Simulation summary

compound & case & functional & remark & ⁷¹Ga quadrupolar coupling constant C_Q [MHz] \\
\hline
gallium zinc oxide (amorphous, 5 Ga per 1 Zn) & Ga atom (bonded to 4 O; 3.20 Å from the defect) at interstitial H (charge -1; as H on metal; nearest metals Ga at 1.6 Å, Ga at 2.3 Å, Ga at 2.6 Å, Ga at 3.0 Å and Ga at 3.2 Å) & HSE06 on r²SCAN geometries & such values missed their lab check; a learned potential made the glass; usually not the lowest form at this charge & 21.0 \\